Calculated properties

intermetallic LaScPd₂Bi₂ [No. 160] (temperature: 300, bands: hse06, doping: 20) was studied in Boltzmann transport in two models of scattering (r²SCAN's bands fitted to HSE06's, with spin-orbit coupling), where its two-signed Seebeck coefficient S (T = 300 K) equals -76 μV K⁻¹. the nickel hafnium sulfide NiHf₃S₆ [No. 148] was studied in Boltzmann transport in two models of scattering (r²SCAN's bands fitted to HSE06's, with spin-orbit coupling), where its two-signed Seebeck coefficient S (T = 300 K) equals 0.0 μV K⁻¹. the lanthanum bismuth oxide La₂BiO₂ [No. 72] (temperature: 300, bands: hse06, doping: 20) was studied in Boltzmann transport in two models of scattering (r²SCAN's bands fitted to HSE06's, with spin-orbit coupling), where its two-signed Seebeck coefficient S (T = 300 K) equals 0.0 μV K⁻¹. MoS₂SeTeZr [No. 164] (temperature: 300, bands: hse06, doping: 20) was studied in Boltzmann transport in two models of scattering (r²SCAN's bands fitted to HSE06's, with spin-orbit coupling), where its two-signed Seebeck coefficient S (T = 300 K) equals 43 μV K⁻¹.